DFT results

Crystal, Space group, System, Method, DOS near EF (about ±0.4 eV) [states/eV per atom], Spin polarisation in the vicinity of the Fermi level [%], M_tot per cell [μ_B], Largest local magnetic moment (spin contribution) [μ_B]
HfVN2, P-6m2, "neutral V vacancy, 32-atom cell", PBEsol, 0.564, 4.55, 1.435, 0.380